r2SCAN meta-GGA gives an O atom (of a hydroxyl; neighbours Zn at 1.98 Å (which has 4 O), Zn at 2.03 Å (4 O), In at 2.31 Å (4 O); H at 1.000 Å; 1.0 Å from the defect) at interstitial H (charge -1; as a hydroxyl; nearest metals Zn at 2.5 Å, Ga at 2.6 Å, Zn at 2.6 Å, Ga at 2.8 Å and In at 2.8 Å) in a-InGaZnO4 model prepared by cooling at 270 K/ps (remark: not checked against measurements; a learned potential made the glass; it may ionize in a larger cell; metals trap two of the electrons, and in HSE06 such forms are almost never as stable as charge +1; without the cell's charged background, about 0.2 eV higher per unit of positive charge; with the core hole its sign may differ) an initial-state O 1s binding-energy shift (relative to its element's mean in the defect-free film) of 0.55 eV and an initial-state O 1s binding-energy shift (relative to the same atom without the defect) of 0.83 eV. r2SCAN meta-GGA predicts that an O atom (bonded to 3 In and 1 Ga; 2.95 Å from the defect) at interstitial H (charge +1; as a hydroxyl; nearest metals In at 2.6 Å, Ga at 2.6 Å, In at 2.7 Å, Ga at 2.8 Å and In at 2.8 Å) in amorphous 2:1:1 indium-gallium-zinc oxide (remark: not checked against measurements; a learned potential made the glass; without the cell's charged background, about 0.2 eV higher per unit of positive charge; with the core hole its sign may differ) has an initial-state O 1s binding-energy shift (relative to its element's mean in the defect-free film) of 0.68 eV and an initial-state O 1s binding-energy shift (relative to the same atom without the defect) of 0.30 eV. r2SCAN meta-GGA gives an O atom (bonded to 2 In and 1 Ga; 2.97 Å from the defect) at interstitial H (charge -1; as H on metal; nearest metals In at 1.9 Å, Zn at 2.0 Å, In at 2.0 Å, Ga at 3.2 Å and In at 3.5 Å) in amorphous In-Ga-Zn oxide (In:Ga:Zn = 4:1:1) (remark: not checked against measurements; a learned potential made the glass; usually not the lowest form at this charge; without the cell's charged background, about 0.2 eV higher per unit of positive charge; with the core hole its sign may differ) an initial-state O 1s binding-energy shift (relative to its element's mean in the defect-free film) of -0.25 eV and an initial-state O 1s binding-energy shift (relative to the same atom without the defect) of 0.00 eV. r2SCAN meta-GGA gives an O atom (neighbours Ga at 1.81 Å (which has 4 O), In at 2.13 Å (5 O), In at 2.15 Å (7 O); 2.25 Å from the defect) at an O vacancy (charge +2; the missing O was bonded to 2 In and 2 Ga; nearest metals Ga at 2.2 Å, In at 2.6 Å, In at 2.7 Å, Ga at 2.7 Å and Ga at 3.4 Å) in amorphous In-Ga-O with In:Ga = 2:1 (remark: not checked against measurements; a learned potential made the glass; without the cell's charged background, about 0.2 eV higher per unit of positive charge; with the core hole its sign may differ) an initial-state O 1s binding-energy shift (relative to its element's mean in the defect-free film) of 0.04 eV and an initial-state O 1s binding-energy shift (relative to the same atom without the defect) of 0.62 eV. r2SCAN meta-GGA predicts that an O atom (bonded to 1 In and 2 Ga; 3.14 Å from the defect) at interstitial H (charge -1; as H on metal; nearest metals Ga at 1.6 Å, Ga at 2.5 Å, Ga at 2.5 Å, In at 2.9 Å and Ga at 3.2 Å) in amorphous In-Ga-O with In:Ga = 1:1 (remark: not checked against measurements; a learned potential made the glass; usually not the lowest form at this charge; without the cell's charged background, about 0.2 eV higher per unit of positive charge; with the core hole its sign may differ) has an initial-state O 1s binding-energy shift (relative to its element's mean in the defect-free film) of 0.04 eV and an initial-state O 1s binding-energy shift (relative to the same atom without the defect) of 0.07 eV. r2SCAN meta-GGA gives an O atom (bonded to 4 In; 2.82 Å from the defect) at interstitial H (charge +1; as a hydroxyl; nearest metals In at 2.5 Å, In at 2.6 Å, In at 2.8 Å, In at 2.9 Å and In at 2.9 Å) in amorphous 10:1:1 indium-gallium-zinc oxide (remark: not checked against measurements; a learned potential made the glass; the structure isn't a minimum in HSE06; includes a lasting rearrangement of the glass; without the cell's charged background, about 0.2 eV higher per unit of positive charge; with the core hole its sign may differ) an initial-state O 1s binding-energy shift (relative to its element's mean in the defect-free film) of -0.21 eV and an initial-state O 1s binding-energy shift (relative to the same atom without the defect) of -0.23 eV. r2SCAN meta-GGA predicts that an O atom (bonded to 2 In and 2 Zn; 2.93 Å from the defect) at an O vacancy (charge 0; the missing O was bonded to 4 In; nearest metals In at 2.1 Å, In at 2.2 Å, In at 2.6 Å, In at 2.7 Å and Zn at 3.3 Å) in amorphous In-Zn oxide (In:Zn = 5:1) (remark: not checked against measurements; a learned potential made the glass; the structure isn't a minimum in HSE06; with the core hole its sign may differ) has an initial-state O 1s binding-energy shift (relative to its element's mean in the defect-free film) of 0.05 eV and an initial-state O 1s binding-energy shift (relative to the same atom without the defect) of -0.28 eV. r2SCAN meta-GGA predicts that an O atom (bonded to 2 In and 1 Ga; 3.01 Å from the defect) at an O vacancy holding one H (charge +1; as H on metal; the missing O was bonded to 1 In and 2 Ga; nearest metals Zn at 2.0 Å, In at 2.3 Å, Ga at 2.7 Å, Ga at 3.1 Å and Ga at 3.4 Å) in amorphous 1:4:1 indium-gallium-zinc oxide (remark: not checked against measurements; a learned potential made the glass; includes a lasting rearrangement of the glass; without the cell's charged background, about 0.2 eV higher per unit of positive charge; with the core hole its sign may differ) has an initial-state O 1s binding-energy shift (relative to its element's mean in the defect-free film) of -0.01 eV and an initial-state O 1s binding-energy shift (relative to the same atom without the defect) of -0.09 eV. r2SCAN meta-GGA gives an O atom (bonded to 2 Ga and 2 Zn; 3.95 Å from the defect) at interstitial H (charge -1; as a hydroxyl; nearest metals Ga at 2.5 Å, Zn at 2.6 Å, Zn at 2.6 Å, In at 2.6 Å and Zn at 2.7 Å) in amorphous In-Ga-Zn oxide (In:Ga:Zn = 1:1:4) (remark: not checked against measurements; a learned potential made the glass; it may ionize in a larger cell; metals trap two of the electrons, and in HSE06 such forms are almost never as stable as charge +1; without the cell's charged background, about 0.2 eV higher per unit of positive charge; with the core hole its sign may differ) an initial-state O 1s binding-energy shift (relative to its element's mean in the defect-free film) of 0.02 eV and an initial-state O 1s binding-energy shift (relative to the same atom without the defect) of -0.08 eV. r2SCAN meta-GGA gives an O atom (bonded to 2 In and 2 Zn; 3.03 Å from the defect) at interstitial H (charge -1; as a hydroxyl; nearest metals In at 2.6 Å, In at 2.6 Å, In at 2.8 Å, Zn at 3.1 Å and In at 3.2 Å) in amorphous In-Ga-Zn oxide (In:Ga:Zn = 2:2:1) (remark: not checked against measurements; a learned potential made the glass; metals trap two of the electrons, and in HSE06 such forms are almost never as stable as charge +1; includes a lasting rearrangement of the glass; without the cell's charged background, about 0.2 eV higher per unit of positive charge; with the core hole its sign may differ) an initial-state O 1s binding-energy shift (relative to its element's mean in the defect-free film) of -0.23 eV and an initial-state O 1s binding-energy shift (relative to the same atom without the defect) of -0.05 eV. r2SCAN meta-GGA gives an O atom (bonded to 3 In and 1 Zn; 2.90 Å from the defect) at an O vacancy holding one H (charge -1; as H on metal; the missing O was bonded to 2 In and 2 Zn; nearest metals In at 1.3 Å, In at 1.7 Å, In at 2.8 Å, Zn at 3.8 Å and Ga at 3.8 Å) in amorphous In-Ga-Zn oxide (In:Ga:Zn = 3:1:2) (remark: not checked against measurements; a learned potential made the glass; metals trap two of the electrons, and in HSE06 such forms are almost never as stable as charge +1; without the cell's charged background, about 0.2 eV higher per unit of positive charge; with the core hole its sign may differ) an initial-state O 1s binding-energy shift (relative to its element's mean in the defect-free film) of -0.28 eV and an initial-state O 1s binding-energy shift (relative to the same atom without the defect) of 0.10 eV. r2SCAN meta-GGA predicts that an O atom (bonded to 3 Ga; 3.56 Å from the defect) at an O vacancy holding one H (charge +1; as H on metal; the missing O was bonded to 2 Ga and 1 Zn; nearest metals Ga at 2.0 Å, Ga at 2.0 Å, Zn at 2.9 Å, Ga at 3.2 Å and Ga at 3.3 Å) in amorphous 1:3:2 indium-gallium-zinc oxide (remark: not checked against measurements; a learned potential made the glass; without the cell's charged background, about 0.2 eV higher per unit of positive charge; with the core hole its sign may differ) has an initial-state O 1s binding-energy shift (relative to its element's mean in the defect-free film) of 0.44 eV and an initial-state O 1s binding-energy shift (relative to the same atom without the defect) of -0.02 eV. r2SCAN meta-GGA gives an O atom (bonded to 1 In, 1 Ga and 2 Zn; 3.06 Å from the defect) at an O vacancy (charge 0; the missing O was bonded to 1 In and 3 Ga; nearest metals In at 1.8 Å, Ga at 2.0 Å, Ga at 2.3 Å, Ga at 2.3 Å and Zn at 3.5 Å) in amorphous 2:3:1 indium-gallium-zinc oxide (remark: not checked against measurements; a learned potential made the glass; with the core hole its sign may differ) an initial-state O 1s binding-energy shift (relative to its element's mean in the defect-free film) of -0.13 eV and an initial-state O 1s binding-energy shift (relative to the same atom without the defect) of 0.02 eV.